amorphous TiO2, reaction Ti-O + H2 → Ti-H + H-O of one molecule with one Ti-O bond, at one 1.87 Å bond picked for a low transition state, with the attacked Ti bonded to 5 O, and the leaving O to 3 Ti at angles of 101° and 124° to the bond, in the product / r²SCAN+rVV10 (remark: a learned potential made the glass; other bonds change too; reducing the cations instead may be far more favourable; the attacked bond doesn't fully break) / net Bader charge of the titanium atom under attack 2.26 e / Bader charge q(O) of the leaving atom -1.31 e / Bader charge of the molecule's attacking hydrogen -0.49 e / q_Bader(transferred H) 0.68 e